DFT results

Calculations on Pb₂Cr₃As₂O₂ [I-4m2] with DFT-PBEsol yield a density of states within about 0.2 eV of the Fermi level of 0.626 states/eV per atom, a spin polarisation near the Fermi level of 55.99 % and a largest spin moment on one atom of 2.697 μB.
Calculations on hcp Al [P63/mmc] (at 5 GPa) with GW (G0W0 from PBEsol) yield a density of states within about 0.2 eV of the Fermi level of 0.394 states/eV per atom and a mean Fermi velocity of 14.70 10⁵ m/s.
Calculations on Zr2AgGa3 [R-3m] with LDA (VWN) yield a density of states within about 0.2 eV of the Fermi level of 0.571 states/eV per atom.
Calculations on Y₃NiZn₂Al₃ [P-62m] (-2% uniaxial strain along [0001]) with LAK yield a density of states within about 0.2 eV of the Fermi level of 0.533 states/eV per atom.